Computed values

With r2SCAN, we obtain for Hf₆Al₇ [R3̄m, rhombohedral] a reflectance (450 nm) of 54 %, a reflectance (550 nm) of 58 %, a reflectance (633 nm) of 61 % and a reflectance (650 nm) of 61 %. Calculations on TaVMn₄ [F4̄3m, cubic] with r2SCAN yield a reflectance (450 nm) of 58 %, a reflectance (550 nm) of 58 %, a reflectance (633 nm) of 59 % and a reflectance (650 nm) of 58 %. With r2SCAN, we obtain for cubic Laves phase ThOs₂ a reflectance (450 nm) of 60 %, a reflectance (550 nm) of 54 %, a reflectance (633 nm) of 60 % and a reflectance (650 nm) of 63 %. With r²SCAN+rVV10, we obtain for H₂ICl₂ [C2/c, monoclinic] a reflectance (450 nm) of 10 %, a reflectance (550 nm) of 6 %, a reflectance (633 nm) of 10 % and a reflectance (650 nm) of 19 %. Calculations on Ni₂Si [P6̄2m, hexagonal] with r2SCAN yield a reflectance (450 nm) of 46 %, a reflectance (550 nm) of 51 %, a reflectance (633 nm) of 57 % and a reflectance (650 nm) of 57 %. With r²SCAN+rVV10, we obtain for Y₃GeTe₂ [C2/c, monoclinic] a reflectance (450 nm) of 34 %, a reflectance (550 nm) of 34 %, a reflectance (633 nm) of 32 % and a reflectance (650 nm) of 31 %. With r2SCAN, we obtain for Sr₂Ni₂Au [Immm, orthorhombic] a reflectance (450 nm) of 50 %, a reflectance (550 nm) of 49 %, a reflectance (633 nm) of 51 % and a reflectance (650 nm) of 51 %. With r2SCAN, we obtain for Mg3RhGa [Cmcm] a reflectance (450 nm) of 56 %, a reflectance (550 nm) of 55 %, a reflectance (633 nm) of 60 % and a reflectance (650 nm) of 60 %. With r2SCAN, we obtain for ScZrS [P4/nmm, tetragonal] a reflectance (450 nm) of 40 %, a reflectance (550 nm) of 41 %, a reflectance (633 nm) of 41 % and a reflectance (650 nm) of 41 %. Calculations on Y8Si3Te3S [R-3m] with r²SCAN+rVV10 yield a reflectance (450 nm) of 36 %, a reflectance (550 nm) of 34 %, a reflectance (633 nm) of 41 % and a reflectance (650 nm) of 41 %. Calculations on Sr₃Mg₃Zn₈ [Immm, orthorhombic] with r2SCAN yield a reflectance (450 nm) of 64 %, a reflectance (550 nm) of 70 %, a reflectance (633 nm) of 74 % and a reflectance (650 nm) of 74 %. Calculations on HfZr₃Sn₂N₂ [P3m1, trigonal] with r2SCAN yield a reflectance (450 nm) of 57 %, a reflectance (550 nm) of 54 %, a reflectance (633 nm) of 50 % and a reflectance (650 nm) of 50 %. With r2SCAN, we obtain for Mg₂HfZr [P2₁/m, monoclinic] a reflectance (450 nm) of 61 %, a reflectance (550 nm) of 65 %, a reflectance (633 nm) of 62 % and a reflectance (650 nm) of 60 %. With r2SCAN, we obtain for MgAgAl₄ [C2/m, monoclinic] a reflectance (450 nm) of 83 %, a reflectance (550 nm) of 78 %, a reflectance (633 nm) of 77 % and a reflectance (650 nm) of 77 %. With r2SCAN, we obtain for TaNb3Ni2 [Fmm2] a reflectance (450 nm) of 55 %, a reflectance (550 nm) of 59 %, a reflectance (633 nm) of 63 % and a reflectance (650 nm) of 63 %. Calculations on MnAg₂Zn₄ [Cmmm, orthorhombic] with r2SCAN yield a reflectance (450 nm) of 71 %, a reflectance (550 nm) of 64 %, a reflectance (633 nm) of 65 % and a reflectance (650 nm) of 65 %. Calculations on Mg₂Pd₈Sn [C2/m, monoclinic] with r2SCAN yield a reflectance (450 nm) of 54 %, a reflectance (550 nm) of 59 %, a reflectance (633 nm) of 61 % and a reflectance (650 nm) of 62 %. Calculations on CaAu3Ga2 [P63/mmc] with r2SCAN yield a reflectance (450 nm) of 66 %, a reflectance (550 nm) of 69 %, a reflectance (633 nm) of 68 % and a reflectance (650 nm) of 67 %. With r²SCAN+rVV10, we obtain for laitakarite (Bi₄Se₂S) a reflectance (450 nm) of 55 %, a reflectance (550 nm) of 48 %, a reflectance (633 nm) of 46 % and a reflectance (650 nm) of 45 %. Calculations on Sr₄InO₅ [I4, tetragonal] with r2SCAN yield a reflectance (450 nm) of 16 %, a reflectance (550 nm) of 13 %, a reflectance (633 nm) of 10 % and a reflectance (650 nm) of 10 %. With r2SCAN, we obtain for LaVB4 [P6/mmm] a reflectance (450 nm) of 55 %, a reflectance (550 nm) of 64 %, a reflectance (633 nm) of 62 % and a reflectance (650 nm) of 61 %. With r2SCAN, we obtain for Hf₂Pd₄Au₃ [C2/m, monoclinic] a reflectance (450 nm) of 52 %, a reflectance (550 nm) of 49 %, a reflectance (633 nm) of 49 % and a reflectance (650 nm) of 48 %. With r2SCAN, we obtain for TiTa4W3 [Pmmm] a reflectance (450 nm) of 47 %, a reflectance (550 nm) of 48 %, a reflectance (633 nm) of 52 % and a reflectance (650 nm) of 54 %. With r2SCAN, we obtain for Sr₃LaAl₈ [P3m1, trigonal] a reflectance (450 nm) of 58 %, a reflectance (550 nm) of 58 %, a reflectance (633 nm) of 59 % and a reflectance (650 nm) of 60 %. With r2SCAN, we obtain for Ca₃PdIn₃Sn₂ [P6̄2m, hexagonal] a reflectance (450 nm) of 50 %, a reflectance (550 nm) of 60 %, a reflectance (633 nm) of 62 % and a reflectance (650 nm) of 62 %. Calculations on BaZnAs [C2/m, monoclinic] with r²SCAN+rVV10 yield a reflectance (450 nm) of 39 %, a reflectance (550 nm) of 37 %, a reflectance (633 nm) of 35 % and a reflectance (650 nm) of 35 %. With r2SCAN, we obtain for Cu₅AgAu₂ [Pbam, orthorhombic] a reflectance (450 nm) of 53 %, a reflectance (550 nm) of 64 %, a reflectance (633 nm) of 72 % and a reflectance (650 nm) of 75 %. With r2SCAN, we obtain for Sc₂Zr₂CBi₂ [I4/mmm, tetragonal] a reflectance (450 nm) of 37 %, a reflectance (550 nm) of 44 %, a reflectance (633 nm) of 39 % and a reflectance (650 nm) of 38 %. Calculations on MnNi6Rh [P4/mmm] with r2SCAN yield a reflectance (450 nm) of 63 %, a reflectance (550 nm) of 65 %, a reflectance (633 nm) of 65 % and a reflectance (650 nm) of 66 %. Calculations on Zr₃Cu₂Al₄ [C2/m, monoclinic] with r2SCAN yield a reflectance (450 nm) of 41 %, a reflectance (550 nm) of 47 %, a reflectance (633 nm) of 49 % and a reflectance (650 nm) of 49 %. With r2SCAN, we obtain for SrPd₃Si [P4/nmm, tetragonal] a reflectance (450 nm) of 47 %, a reflectance (550 nm) of 59 %, a reflectance (633 nm) of 57 % and a reflectance (650 nm) of 57 %. With r2SCAN, we obtain for BaRhAuP [P4/nmm, tetragonal] a reflectance (450 nm) of 35 %, a reflectance (550 nm) of 44 %, a reflectance (633 nm) of 43 % and a reflectance (650 nm) of 45 %.